Simulation summary

Task: estimate the r2SCAN+rVV10 result for a single W adatom on bare TiN(111), ending in Ti (remark: this method missed its lab check on metal adatoms; the slab's magnetism may be an artefact).
Answer: adatom adsorption energy, E_ads = E(slab+atom) − E(slab) − E(atom) -5.404 eV